Simulation summary

purple plague (Fm-3m), F interstitial (F(i)), additional low-lying site, F in 2-fold Al coordination, offset by 1.50 Å from the nearest unrelaxed Al position; RPBE on rescaled r2SCAN geometries (remark: not checked against measurements); relative energy E_rel with respect to the site most favoured by r2SCAN (F with 2 neighbouring Al, no zero-point correction): 0.09 eV
TaN (P-6m2), interstitial C, another low site, C takes a site of N and pushes that atom out, C next to 6 Ta, host N displaced off the lattice sites, 0.03 Å from the nearest ideal N site; r2SCAN+rVV10 on rescaled r2SCAN geometries (remark: not checked against measurements); relative energy (above r2SCAN's most stable site, which has C next to 1 N, host N displaced off the lattice sites; without zero-point energy): 0.05 eV
Al3Sc (Pm-3m), interstitial F, another low site, F next to 2 Al, 1.48 Å from the nearest ideal Al site; RPBE on rescaled r2SCAN geometries (remark: not checked against measurements); E − E_ref (no ZPE, ref. = most stable site in r2SCAN, with F adjacent to 3 Al + 1 Sc): 0.12 eV